First-principles data

Compound  Space group  Functional  Result
LiNbSi2  I4/mmm  PBEsol, harmonic  lowest optical phonon at Γ (negative if imaginary) by PBEsol 160 cm⁻¹; highest phonon at Γ without the LO shift by PBEsol 533 cm⁻¹; lowest phonon among the waves that double the cell (negative if imaginary) by PBEsol 143 cm⁻¹; most imaginary phonon (negative, or 0 if there is none) by PBEsol 0 cm⁻¹; top of the phonon spectrum by PBEsol 545 cm⁻¹; mean phonon frequency by PBEsol 293 cm⁻¹
AgLuTe2  No. 156  hybrid DFT (HSE06)  computed band gap 1.75 eV
Zn4LiP3  No. 166  DFT (r2SCAN)  magnetic moment 0.00 μB/atom
YLuC2Br2  No. 8  r²SCAN+rVV10, from the optical spectrum  plasma energy of the free electrons 3.85 eV